First-principles data

At the PBEsol Born charges level, the cell's unreacted Si-H bonds (9, held in place) around the step Si2H6(g) → Si2H5* + H* (at two bonded surface atoms (bare Ge and bare Ge)) on H/Si(110) (H-capped everywhere but the reacting site) (A_cell = 1.3 nm²) (remark: not checked against measurements; the product may have lower forms; rough, from few k-points) shows a summed infrared intensity of their stretches (after the step, field normal to the surface) of 53 km/mol.
According to PBEsol Born charges, the cell's unreacted Ge-H bonds (3, held in place) around the step O-H* + MoO2Cl2 → O-MoO2Cl* + HCl on germanium (100)-(2×1) surface with one OH group and one hydrogen atom per dimer and the groups lined up on one side of the row (A_cell = 1.3 nm²) (remark: not checked against measurements; rough, from few k-points) has a summed infrared intensity of their stretches (before the step, field normal to the surface) of 58 km/mol.
At the PBEsol Born charges level, the cell's unreacted O-H bonds (4, held in place) around the step O-H* + SiHCl3 → O-SiHCl2* + HCl on a-SiO2 surface at a coverage of 4.1 OH/nm² (A_cell = 1.5 nm²) (remark: not checked against measurements; one small patch, and a learned potential made the glass; the product may have lower forms; rough, from few k-points) shows a summed infrared intensity of their stretches (after the step, field normal to the surface) of 37 km/mol.
According to PBEsol Born charges, the cell's unreacted N-H bonds (11, held in place) around the step N-H* + MoF6 → N-MoF5* + HF on β-Si3N4(0001) with surface densities of 6.0 nm⁻² for NH2 and 6.0 nm⁻² for NH (A_cell = 1.5 nm²) (remark: not checked against measurements; the product may have lower forms; rough, from few k-points) has a summed infrared intensity of their stretches (after the step, field normal to the surface) of 123 km/mol.